Calculated properties

Pd3CuGe2 [Ibam] by DFT (r2SCAN) -> Ge quadrupolar coupling constant CQ (absolute value) 26.6 MHz, highest Ge NQR frequency 4.21 MHz
KCeNiS3 [Cmcm] by DFT (r2SCAN) -> Ni quadrupolar coupling constant CQ (absolute value) 56.2 MHz, highest Ni NQR frequency 28.8 MHz